Calculated properties

We ran DFT (PBEsol) on MoAlN2 (P3m1) and found that its lowest optical phonon at the zone centre (negative if imaginary) is 164.9 cm⁻¹.
When CdAuKS2 (P2/c) is calculated with r2SCAN+rVV10, the computed band gap is 2.35 eV.
We ran HSE06 hybrid DFT on wurtzite CdSe (P63mc) (-1% uniaxial strain along [1-100]) and found that its computed smallest direct gap is 1.532 eV. As measured, unstrained CdSe (α, P63mc) has a band gap of 1.74 eV (298 K).
We ran rVV10 on W3SnSe4Te4 (Pmm2) and found that its formation energy is -0.03 eV/atom.
When Al5CuRh4 (P4/mmm) is calculated with PET-OMat-S (machine-learned potential), the elastic constant C44 is 103.9 GPa, the Poisson's ratio (Hill average) is 0.291, the longitudinal speed of sound in a polycrystal is 6.096 km/s, the transverse speed of sound in a polycrystal is 3.309 km/s and the elastic Debye temperature is 461.8 K.
When CaSrO2 (I4_1/amd) is calculated with r2SCAN meta-GGA, the lattice constant a is 5.011 Å, the lattice constant c is 9.952 Å, the density is 4.244 g/cm³ and the mean distance to the nearest neighbour is 2.420 Å.
We ran DFT (PBEsol) on Sn2AuCu2Ag (I4mm) (remark: without LO-TO splitting) and found that its highest zone-center phonon is 187 cm-1.
We ran DFT (PBEsol) on Li2K2TeSe (Pmc2_1) and found that its bulk modulus is 23 GPa.